Calculations on InGaSe3 (space group Cmc21) with r2SCAN+D3(BJ) yield a V/N of 25.6 Å^3/atom.

Calculations on ZrPtSSe3 (space group Pm) with HSE06+D3 yield a V/N of 22.6 Å^3/atom.

With r2SCAN+rVV10, we obtain for LaNiSiN (space group P4/nmm) a V/N of 15.1 Å^3/atom.

Calculations on SrScAgTe3 (space group P21/m) with HSE06 yield a V/N of 29.8 Å^3/atom.

Calculations on Zr3TiTa6Si8 (space group P1) with HSE06 yield a V/N of 16.2 Å^3/atom.

With r²SCAN, we obtain for Pd2NiTe6 (space group P-31m) a V/N of 24.5 Å^3/atom.

Calculations on Nb2Ni2GeSi (space group Pmc21) with MACE-MPA-0 (machine-learned potential) yield a V/N of 14.1 Å^3/atom.

With SevenNet-l3i5+D3(BJ) (machine-learned potential), we obtain for KGaH (space group C2/m) a V/N of 21.3 Å^3/atom.